First-principles data

When Cs4Pr6OsI13 (C2/m) is calculated with r²SCAN+rVV10, the net moment without 4f moments is 0.00 μB per formula unit.
When DyVO3 (P21/c) is calculated with r²SCAN+U, the net moment without 4f moments is 0.00 μB per formula unit.